Calculated properties

transition-state theory on rev-vdW-DF2//r2SCAN+rVV10 run on H-covered Si(111), reaction PH3(g) + H* → PH2* + H2(g) (exchange with a surface group; the two bonds swap partners) at a surface Si atom, lateral cell area of 1.15 nm² (remark: not checked against measurements) finished: log₁₀ of the rate of crossing the barrier from the gas, per free site, in s⁻¹, at p = 1 Torr and T = 400 °C = -10.8, log₁₀ of the rate of crossing the barrier from the gas, per free site, in s⁻¹, at p = 1 Torr and T = 600 °C = -7.6, log₁₀ of the rate of crossing the barrier from the gas, per free site, in s⁻¹, at p = 1 Torr and T = 800 °C = -5.5, log₁₀ of the rate of crossing the barrier from the gas, per free site, in s⁻¹, at p = 1 Torr and T = 1000 °C = -4.0
transition-state theory on RPBE//r2SCAN+rVV10 run on α-cristobalite SiO2(101) with 4.9 single silanols per nm², etch step (*NH)2(*O)SiF + H2O(g) → (*NH)(*O)SiF(OH) + *NH2 (H2O breaking the Si-N back bond; NH in place of two of the site's O neighbours), 1.63 nm² cell (remark: r2SCAN+rVV10 missed its lab check on barriers) finished: log10 of the rate per vacant site in s⁻¹ for barrier crossing from the gas phase, 1 Torr and 25 °C = -17.2, log10 of the rate per vacant site in s⁻¹ for barrier crossing from the gas phase, 1 Torr and 250 °C = -9.1, log10 of the rate per vacant site in s⁻¹ for barrier crossing from the gas phase, 1 Torr and 600 °C = -4.7, log10 of the unimolecular rate constant in s⁻¹ at 25 °C, adsorbed state to transition state = -10.9, log10 of the unimolecular rate constant in s⁻¹ at 250 °C, adsorbed state to transition state = -1.1